Simulation summary

GeSiO4 in Cmmm, (100) surface, 9.1 Å film; DFT (PBEsol); ionization potential (IP): 7.80 eV
GeTiO4 in P-42_1m, #113, (1 0 0) facet, 9.1 Å film; DFT-LDA; ionization potential (IP): 8.15 eV
delafossite AgInO2 in R-3m, (11-20) surface, 9.9 Å film; DFT (PBEsol); ionization potential (IP): 5.12 eV
rh-indium sesquioxide, (0001) facet, 4.8 Å film; HSE06@PBE; ionization potential (IP): 6.78 eV [expt.: In2O3 (Ia-3): ionisation energy = 8.15 eV]